Simulation summary

* C2H6Hg2O6S2 (C2/c), at 1.5 GPa: rVV10 calculated E_g (direct) 2.739 eV
* RbKSc2P2O (I4mm), on the lattice of RbKSc2As2O: hybrid DFT (HSE06) calculated VBM–CBM gap 0.67 eV